Calculated properties

phonons alone in PBEsol, at 300 K run on Lu2SnI2 (P-3m1, no. 164) finished: mean free path of electrons at 300 K = 9.5 nm
phonons alone in PBEsol, at 300 K run on K2Cd2SnAs (P4mm) finished: mean free path of electrons at 300 K = 14.9 nm